compound, system, theory, remark, E_ads before reaction (negative = bound) [eV], overall reaction energy ΔE (isolated reactants → isolated products) [eV], "energy of the adsorbed products relative to the separated reactants, prior to desorption [eV]", desorption energy of the gaseous byproduct [eV]
"hydroxylated α-cristobalite SiO2(101) (single silanols, 4.9 OH/nm²)", "reaction O-SiH2(NEt2)* + H2 → O-SiH3* + HNEt2 (co-reactant's ligand exchange; following O-H* + SiH2(NEt2)2 → O-SiH2(NEt2)* + HNEt2; the grafted Si is bonded to one O of the surface), lateral cell size 1.63 nm²", HSE06-D3(BJ)//r²SCAN+rVV10, not checked against measurements, -0.07, 0.85, 0.27, 0.57